Calculated properties

Compound	Symmetry	System	Functional	Remark	Energy of substitution [eV]
La2 Pd1 Zn1	P2_1/m, No. 11	Mg on the Zn site (Mg(Zn)), 1 in 8	optB88-vdW	doubtful: it includes the strain energy of another functional's geometry	0.80
Hf1 S8 Ti1 Zr2	P1, No. 1	Se on the S site (Se(S)) (site 8 of 8), 1 in 16	SevenNet-l3i5+D3(BJ) (machine-learned potential)	-	0.53
HfSb	P213	Nb substituting for Hf, 1 in 16	r2SCAN+SOC	doubtful: it includes the strain energy of another functional's geometry	0.71
B2 Cu2 O6 Sr1	I4/mcm, No. 140	Sc on the Sr site (Sc(Sr)), 1 in 4	r²SCAN	not the ground state	0.33
Mo1 Se8 Ta2 W1	P3m1, No. 156	I on the Se site (I(Se)) (site 1 of 8), 1 in 24	r2SCAN+D3(BJ)	-	0.27
wollastonite-type CaGeO3	-	Pb on the Ge site (Pb(Ge)) (site 3 of 3), 1 in 6	AM05	doubtful: it includes the strain energy of another functional's geometry	3.42
La2 O12 Y2 Zr3	R-3, No. 148	Sc on the La site (Sc(La)), 1 in 4	SCAN+rVV10	doubtful: it includes the strain energy of another functional's geometry	0.52
Au1 Ni1 Ti2	P4mm, No. 99	Mn on the Ni site (Mn(Ni)), 1 in 8	PET-OMat-S (machine-learned potential)	-	0.84
Br4 Ca1 Rb2	C2/m, No. 12	Se on the Br site (Se(Br)) (next to 2 Ca), 1 in 20	BEEF-vdW	doubtful: it includes the strain energy of another functional's geometry	2.59
Hg1 Mg1 Te2	Pmn2_1, No. 31	Ag on the Hg site (Ag(Hg)), 1 in 8	r²SCAN	-	0.77
Ge2 Si1 Sn1	P-4m2, No. 115	Pb on the Si site (Pb(Si)) (site 1 of 2), 1 in 8	r²SCAN	-	0.48
Ga4N3P	Pm	C substituting for N (site 3 of 3), 1 in 12	vdW-DF2	doubtful: it includes the strain energy of another functional's geometry	1.68
Al8 Ba1 Ca3	Cm, No. 8	Sn on the Al site (Sn(Al)) (site 2 of 4), 1 in 24	PET-OMat-S (machine-learned potential)	-	-0.29
La2 O2 Pd1	I4/mmm, No. 139	Sr on the La site (Sr(La)), 1 in 10	optB88-vdW	doubtful: it includes the strain energy of another functional's geometry	1.46
α-Y2NCl3	-	Br on the Cl site (Br(Cl)) (3-fold site), 1 in 12	PBEsol	-	0.53
kesterite-type Cu2ZnGeTe4	-	In on the Cu site (In(Cu)) (site 1 of 2), 1 in 10	r²SCAN	-	0.56